Computed values

formula & space group & system & functional & remark & result \\
\hline
bare (0001)-oriented slab of hexagonal La$_{2}$O$_{3}$ & - & surface O atom (bonded to H and 3 La; 0.5 Å above the adsorbate-free surface's top heavy atom) beside reacted EtSH (split into C2H5S (on La) and H (on O)), areal coverage of 0.83 per square nanometer & HSE06 ΔSCF on r2SCAN+rVV10 geometries & its lab check passed, but had no case like this; other products may be lower; a little less sure, as it converged slowly & O 1s binding energy (referenced to the vacuum level of the adsorbate-free surface, calibrated to one measured line) 536.09 eV \\
gaseous Co(CO)2(NO)(py) & - & name: dicarbonyl(nitrosyl)(pyridine)cobalt & binary-encounter-Bethe (BEB) theory on Hartree-Fock orbitals with an ωB97M-V threshold & not checked against measurements; its ionization threshold is unsure; spin-contaminated & k$_{iz}$ (Maxwellian, T$_{e}$ = 2 eV) 7.6e-16 m³/s; k$_{iz}$ (Maxwellian, T$_{e}$ = 3 eV) 4.3e-15 m³/s; k$_{iz}$ (Maxwellian, T$_{e}$ = 5 eV) 2.4e-14 m³/s; k$_{iz}$ (Maxwellian, T$_{e}$ = 10 eV) 1.2e-13 m³/s \\
F-terminated m-ZrO$_{2}$($\bar{1}$11) (18.0 F nm⁻²) & - & reaction Zr(tfac)* + F* + Htfac(g) → Zr(tfac)2* + HF(g) (tfac = trifluoroacetylacetonate) at a top Zr atom (originally bonded to 6 F; already out on the surface, 6.4 Å from its lattice site), rebuilt surface, 1.33 nm² simulation cell & rev-vdW-DF2//r2SCAN+rVV10 & not checked against measurements; crowded by its periodic images; the surface has many rebuilt forms, and lower ones may exist; the surface is metastable, as it has a lower form & reaction energy of ligand uptake -0.41 eV \\
amorphous In-Ga-Zn oxide (In:Ga:Zn = 10:1:1) & - & O atom (bonded to 3 In; 3.26 Å from the defect) at interstitial H (charge -1; as a hydroxyl; nearest metals Zn at 2.5 Å, In at 2.6 Å, In at 2.8 Å, In at 2.9 Å and In at 3.3 Å) & DFT (r2SCAN) & not checked against measurements; a learned potential made the glass; it may ionize in a larger cell; metals trap two of the electrons, and in HSE06 such forms are almost never as stable as charge +1; without the cell's charged background, about 0.2 eV higher per unit of positive charge; with the core hole its sign may differ & O 1s BE shift (initial state only) vs. mean O BE of the defect-free film -0.45 eV; O 1s binding energy shift in the initial-state approximation, relative to the same atom without the defect 0.14 eV \\
monoclinic ZrO2 & P21/c & Cl on O's site next to a vacancy of O, charge 0, spin 1/2, on the O site with 3 Zr at a mean 2.09 Å and the O site with 3 Zr at a mean 2.09 Å, about C1 symmetry, nucleus: Zr with 6 O at 2.03 to 2.32 Å and 1 Cl at 2.47 Å, 4.59 Å from the atom with the most spin & DD-PBE0 on HSE06 geometries & hardly checked against measurements for such a metal; the orbital term is left out, and may be large; the isotropic part lacks core polarization & b(⁹¹Zr) (axial hf coupling, A∥ = a + 2b) -0.69 MHz \\
silicon carbide & P6$_{3}$mc, hexagonal & Si-site Mg impurity at the basal 90° Shockley partial dislocation with C core, 4H polytype, Burgers vector 1/3⟨1-100⟩, line along ⟨11-20⟩, glide plane (0001), core structure: glide set, with the single-period reconstruction, one defect per 12.3 Å of line & HSE06 on r2SCAN geometries & the same calculation in r2SCAN missed its lab check in Si & binding energy to the dislocation (positive = attractive) at a Fermi level 0.51 eV above the VBM 2.13 eV; binding energy to the dislocation (positive = attractive) at a Fermi level 2.61 eV above the VBM 0.98 eV \\
amorphous InGaZnO$_{4}$ generated with a cooling rate of 270 K/ps & - & In atom (neighbours O at 2.12, 2.14, 2.16, 2.19, 2.27 and 2.34 Å; nearest metal Zn at 2.89 Å; 4.63 Å from the defect) at an O vacancy with one H 3.0 Å away (charge 0; as H on metal; the missing O was bonded to 1 In, 1 Ga and 1 Zn; the metals nearest to the vacant site are Zn at 1.7 Å, In at 2.1 Å, Ga at 2.5 Å, Zn at 3.2 Å and Zn at 3.5 Å) & LAK on r2SCAN geometries & a learned potential made the glass; this form is never the stable one in HSE06 & s-orbital spin population in the atom's PAW sphere 0.002 electrons; p component of the local spin magnetization in the PAW sphere 0.000 electrons; net spin of d character in the atom's projector augmented-wave sphere 0.000 electrons \\
polar tetragonal (P4mm) PbZr$_{0.5}$Ti$_{0.5}$O$_{3}$(001) slab between the (001) faces of two short-circuited iridium electrodes & - & 17 cation planes thick, ending in PbO, ordered alloy, fcc Ir strained to fit the film, abrupt single-domain model & TASK on r2SCAN+rVV10 geometries & the same calculation in HSE06 missed its lab check & electron Schottky barrier height with polarization pointing away from the interface 1.67 eV; E$_{C}$ − E$_{F}$ at the interface that the polarisation points towards 1.76 eV; hole Schottky barrier height with polarization pointing away from the interface 1.73 eV; hole Schottky barrier height with polarization pointing toward the interface 1.65 eV \\